DFT results

formula  system  method  remark  result
a 4-layer stack of WS2 in AbA BcB CbC AcA stacking  sites lettered from the bottom, anions in capitals  HSE06 on r²SCAN+rVV10 geometries  not checked against measurements  difference in mean electrostatic potential at the atomic sites (layer 2 minus layer 1, counted from the bottom) -42.2 mV; difference in mean electrostatic potential at the atomic sites (layer 3 minus layer 2, counted from the bottom) 0.0 mV; difference in mean electrostatic potential at the atomic sites (layer 4 minus layer 3, counted from the bottom) 42.2 mV
5-layer stack of BN in Ab Bc Ab Bc Ab stacking  sites lettered from the bottom, anions in capitals  LDA  not checked against measurements  difference in mean electrostatic potential at the atomic sites (layer 2 minus layer 1, counted from the bottom) 157.6 mV; difference in mean electrostatic potential at the atomic sites (layer 3 minus layer 2, counted from the bottom) -136.5 mV; difference in mean electrostatic potential at the atomic sites (layer 4 minus layer 3, counted from the bottom) 136.5 mV; difference in mean electrostatic potential at the atomic sites (layer 5 minus layer 4, counted from the bottom) -157.6 mV
5-layer stack of WSe2 in AbA BcB CaC AcA CbC stacking  sites lettered from the bottom, anions in capitals  HSE06 on r²SCAN+rVV10 geometries  not checked against measurements  difference in mean electrostatic potential at the atomic sites (layer 2 minus layer 1, counted from the bottom) -37.1 mV; difference in mean electrostatic potential at the atomic sites (layer 3 minus layer 2, counted from the bottom) -45.3 mV; difference in mean electrostatic potential at the atomic sites (layer 4 minus layer 3, counted from the bottom) -1.2 mV; difference in mean electrostatic potential at the atomic sites (layer 5 minus layer 4, counted from the bottom) -51.4 mV
3-layer MoSe2 nanosheet with AbA CaC AbA interlayer registry  sites lettered from the bottom, anions in capitals  optB86b-vdW  not checked against measurements  difference in mean electrostatic potential at the atomic sites (layer 2 minus layer 1, counted from the bottom) 57.7 mV; difference in mean electrostatic potential at the atomic sites (layer 3 minus layer 2, counted from the bottom) -57.7 mV
5-layer stack of MoS2 in AbA CaC AbA BcB CaC stacking  sites lettered from the bottom, anions in capitals  rev-vdW-DF2  not checked against measurements  difference in mean electrostatic potential at the atomic sites (layer 2 minus layer 1, counted from the bottom) 70.0 mV; difference in mean electrostatic potential at the atomic sites (layer 3 minus layer 2, counted from the bottom) -61.7 mV; difference in mean electrostatic potential at the atomic sites (layer 4 minus layer 3, counted from the bottom) -63.2 mV; difference in mean electrostatic potential at the atomic sites (layer 5 minus layer 4, counted from the bottom) -71.2 mV
4-layer stack of H-MoTe2 in AbA BcB AbA BaB stacking  sites lettered from the bottom, anions in capitals  rev-vdW-DF2 with spin-orbit coupling  not checked against measurements  difference in mean electrostatic potential at the atomic sites (layer 2 minus layer 1, counted from the bottom) -45.1 mV; difference in mean electrostatic potential at the atomic sites (layer 3 minus layer 2, counted from the bottom) 53.1 mV; difference in mean electrostatic potential at the atomic sites (layer 4 minus layer 3, counted from the bottom) -6.5 mV
a 4-layer stack of InSe in AbbA BaaB AccA CaaC stacking  sites lettered from the bottom, anions in capitals  optB86b-vdW  not checked against measurements  difference in mean electrostatic potential at the atomic sites (layer 2 minus layer 1, counted from the bottom) 20.9 mV; difference in mean electrostatic potential at the atomic sites (layer 3 minus layer 2, counted from the bottom) -9.6 mV; difference in mean electrostatic potential at the atomic sites (layer 4 minus layer 3, counted from the bottom) -18.6 mV